First-principles data

compound & symmetry & system & method & remark & result \\
\hline
hexagonal BaCa3Se4 & P6_3/mmc & - & DFT-PBEsol & - & lowest ω_opt(Γ) (< 0 if imaginary) 32.61 cm-1; orientationally averaged electronic relative permittivity εr,∞ 5.843; n_avg (long-wavelength limit, mean over directions) 2.417; Δn (ne − no) 0.071 \\
monoclinic GdSiO & C2/m & -2% [11-20] uniaxial strain & DFT-PBEsol & - & distance from silicon to the furthest atom in its first coordination sphere 2.399 Å; average transverse strain 0.552 % \\
hexagonal Cs6Br5Cl & P-62m & - & DFT-PBEsol & - & static εr 6.0 \\
cubic barium aluminum niobate & Fm-3m & +2.4% axial strain along [111] at fixed cross-section & PET-OMat-S+D3(BJ) (machine-learned potential) & - & strain energy Es 7.363 meV/atom; uniaxial stress (tension positive) 7.416 GPa \\
tetragonal TaAgNiCu & I-4m2 & constrained to the TaRhNiCu lattice & DFT-HSE06 & - & calculated energy band gap 0.00 eV \\
triclinic FrRuCl4F2 & P-1 & - & DFT-PBEsol & not the ground state; doubtful: the cell and its end members may not have kept one structure & alloy formation enthalpy from the R-3 parent compounds FrRuF6 and FrRuCl6 17.64 meV/atom \\
orthorhombic AuAs & Imma & - & DFT-PBEsol & - & heat of formation 0.07 eV per atom \\
Ge2As2S5 & P-3m1 & - & rVV10 & - & lowest ω_opt(Γ) (< 0 if imaginary) -95.73 cm-1 \\
tetragonal LiZnNO4 & I-4 & - & AM05 & without LO-TO splitting & top zone-centre optical mode 921 cm-1 \\
Al3NP2 & P3m1 & at 20 GPa & DFT-HSE06 & - & cell length a 3.412 Å; unit-cell parameter c 8.672 Å; mass density 2.980 g/cm³; ⟨dNN⟩ 2.043 Å; shortest bond length from P to its first coordination sphere 2.188 Å; distance from phosphorus to the furthest atom in its first coordination sphere 2.237 Å \\
cubic CaLaAu2 & Fm-3m & - & DFT-HSE06 & - & volume per atom 25.6 Å³ per atom \\
triclinic Al5Ga3O12 & P1 & - & SCAN+rVV10 & - & volume per atom 8.6 Å³ per atom \\
tetragonal Ti2Sn & I4/mmm & sheared by +1.2% between the [001] and [100] axes & PET-OMAD-S (machine-learned potential) & without LO-TO splitting & top zone-centre optical mode 267 cm-1 \\
double perovskite Cs2InBiCl6 & - & - & WC & without LO-TO splitting & top zone-centre optical mode 238 cm-1 \\
rhombohedral Sn3Ge2 & R3m & - & DFT-PBEsol & - & volume per atom 29.9 Å³ per atom \\
monoclinic Sc4O4I3Br & Cm & - & r²SCAN+D3(BJ)-ATM & - & mh* (harmonic average over directions) 0.698 mₑ \\